Crystal; System; Method; r(F–H) for the most positive H [Å]; ZPE correction [kJ mol⁻¹]; Mo coordination number
aqueous [MoOF3(HF)(H2O)]; distorted octahedral, doublet; B3LYP-D4/C-PCM with no outer waters; 0.940; 117.5; 6